Calculated properties

Mg₂ZnCd₃Se₄Te₂ (P1) by sX-LDA (remark: doubtful: it includes the strain energy of another functional's geometry) → energy of mixing ΔE_mix (reference states: MgZn₂Se₂Te and MgCd₂Se₂Te, both in space group Cm) 1.429 meV atom⁻¹
Re₂CoSn₃ (Cmmm), lattice fixed to that of Mn₂CoSn₃ by DFT-r2SCAN → spin polarization ratio near the Fermi energy -8.99 %, maximum site-projected spin moment 1.687 μB